Computed values

Pd_6 on clean W-terminated WC(0001), lowest-lying isomer found, unreacted with the support / DFT (PBEsol) (remark: the same calculation in r2SCAN+rVV10 missed its lab check; a larger cell may hold a lower, longer shape) / binding energy per atom against isolated adatoms (positive if bound): 0.19 eV / energy to detach one atom as an isolated adatom: 0.35 eV / energy per atom relative to the bulk metal: -0.65 eV / binding energy per atom against free atoms (positive if bound): 5.09 eV / energy to split into adsorbed clusters of 4 and 2 atoms: 0.58 eV / energy to split into adsorbed clusters of 3 and 3 atoms: 0.53 eV
C15 HfZn2 (Fd-3m) / rev-vdW-DF2 / highest phonon frequency, without LO-TO splitting: 277 cm-1 / zero-point energy: 0.024 eV/atom / vibrational entropy at 298 K per mole of formula units: 117.3 J/(mol K)
complex of SiHF3 with Al(CH3)2F formed when SiF4 and AlH(CH3)2 exchange ligands in the gas phase, in the singlet electronic state / ωB97X-D3(BJ) / Al-F distance (bond that the reaction forms): 1.73 Å / Al-F Mayer bond order (bond that the reaction forms): 0.82
zincite (zinc oxide), Mn at an interstitial site / r2SCAN with HSE06 band edges (remark: a lower state may be missing; an unsure finite-size correction) / zero phonon line (electron capture at charge +3): 1.97 eV / relaxation energy (electron capture at charge +3): 1.13 eV / mean phonon energy (electron capture at charge +3): 48 meV / lower bound on the Huang Rhys factor (electron capture at charge +3): 23.4 / classical barrier to nonradiative capture (electron capture at charge +3): 0.16 eV / emission width at 300 K (electron capture at charge +3): 0.64 eV
gaseous Ti(MeCp)I3, name: triiodo(methylcyclopentadienyl)titanium / ωB97M-V//ωB97X-D3(BJ) (remark: not checked against measurements; probably a little low, as the bonds to iodine come out too short) / vertical electron affinity: 2.39 eV
P segregated to the Σ3 (111)[1-10] symmetric tilt GB in body-centred cubic W, interstitial segregant, 1.44 atoms/nm² of boundary / DFT (r2SCAN) / shortest P-W distance: 2.25 Å / Bader charge of the P solute: -1.06 e / expansion normal to the boundary, relative to the clean one: 0.13 Å
α-Ga2O3 (R-3c) / hybrid DFT (HSE06) / distance from Ga to O (the 3 nearest O): 1.92 Å / stretching force constant between Ga and O (the 3 nearest O): 6.3 eV/Å² / distance from Ga to O (the 4th to 6th nearest O): 2.08 Å / stretching force constant between Ga and O (the 4th to 6th nearest O): 1.1 eV/Å²
bond scission of adsorbed CHCHCH(O)CHCCC that gives CCHCH(O)CHCCC* and H* on ruthenium (10-11) / harmonic transition-state theory on optB88-vdW//rev-vdW-DF2 (remark: the same calculation in rev-vdW-DF2 missed its lab check on barriers) / log10 of the forward rate constant in s⁻¹ (200 °C): 11.5 / log10 of the forward rate constant in s⁻¹ (300 °C): 11.8 / log10 of the forward rate constant in s⁻¹ (400 °C): 12.0 / log10 of the backward rate constant in s⁻¹ (300 °C, per site at unit coverages): 5.1
a-HfO2 on a-SiO2 (model 2), mean line of the regular O atoms inside the amorphous SiO2 in a stack / r2SCAN ΔSCF on HSE06 geometries (remark: one small model of the interface; includes this model's interface dipole) / core-level O 1s binding-energy shift (relative to the mean line inside the amorphous HfO2): 1.92 eV
the reaction Mo((CH3)3CN)(N(CH3)2)2* → Mo(N(CH3)2)2* + (CH3)3CN* on Si-terminated tetragonal MoSi2(112) / harmonic transition-state theory on rev-vdW-DF2 (remark: this method missed its lab check on barriers; the barrier may be far too high, as the path may not begin at the reactant's lowest pose) / log10 of the forward rate constant in s⁻¹ (200 °C): 3.4 / log10 of the forward rate constant in s⁻¹ (300 °C): 5.1 / log10 of the forward rate constant in s⁻¹ (400 °C): 6.2 / log10 of the backward rate constant in s⁻¹ (300 °C, per site at unit coverages): -2.4
corundum (alumina), vacancy-Ge pair (V_Al–Ge_Al), charge +1, spin 3/2, about C3 symmetry, nucleus: Al with 6 O at 1.84 to 1.99 Å, 1.87 Å from the atom with the most spin, mean of 3 alike / hybrid DFT (HSE06) (remark: a state with opposed spins is lower; the ground state is unsure) / quadrupole coupling eQVzz/h of ²⁷Al: -2.04 MHz / field-gradient asymmetry η: 0.36 / net spin on the atom (in its Voronoi cell): -0.005 electrons / net s spin on the atom (in its PAW sphere): -0.002 electrons / net p spin on the atom (in its PAW sphere): -0.004 electrons
bare Mo(110), reaction MoO2Cl2 → MoO2Cl* + Cl* at a full inhibitor layer of hexamethyldisilazane (bound by SiMe3(NHSiMe3) → SiC3H10N* + SiC3H9*; 1.3 per nm²), less one molecule per cell,, 1.54 nm² cell / rev-vdW-DF2//r2SCAN+rVV10 (remark: not checked against measurements) / reaction energy (from the separated reactants to the adsorbed products): -5.09 eV
amorphous Si2N2O, reaction Si-N + H2O → Si-OH + H-N of one molecule with one Si-N bond, at one 1.75 Å bond picked as typical, with the attacked Si bonded to 4 N, and the leaving N to 3 Si at angles of 109° and 121° to the bond, with the molecule beside it, before it reacts / r2SCAN+rVV10 (remark: a learned potential made the glass) / Bader charge of the attacked Si: 3.07 e / Bader charge of the leaving N: -2.27 e / Bader charge of the molecule's O: -1.28 e / Bader charge of the transferred H: 0.61 e
gaseous Pt(allyl)2, name: bis(allyl)platinum / binary-encounter-Bethe (BEB) theory on Hartree-Fock orbitals with an ωB97M-V threshold (remark: not checked against measurements; Hartree-Fock's electronic state may differ from DFT's) / total electron-impact ionization cross section at 50 eV: 19.8 Å² / total electron-impact ionization cross section at 70 eV: 20.9 Å² / total electron-impact ionization cross section at 100 eV: 20.4 Å² / total electron-impact ionization cross section at 200 eV: 16.2 Å² / total electron-impact ionization cross section at 500 eV: 9.59 Å² / total electron-impact ionization cross section at 1000 eV: 5.83 Å²
CH2CHCH* → CHCHCH* + H* step on the Si-terminated IrSi(011) slab (axes b < a < c) / rev-vdW-DF2 (remark: this method missed its lab check) / activation barrier from the adsorbed reactant: 0.66 eV
amorphous InGaO_x (In/Ga = 1/5), O atom (bonded to 3 Ga; 3.54 Å from the defect) at interstitial H (charge +1; as a hydroxyl; nearest metals Ga at 2.3 Å, Ga at 2.6 Å, Ga at 2.6 Å, Ga at 2.7 Å and Ga at 2.9 Å) / LAK on r2SCAN geometries (remark: such values missed their lab check; a learned potential made the glass) / quadrupole coupling C_Q of ¹⁷O: 5.16 MHz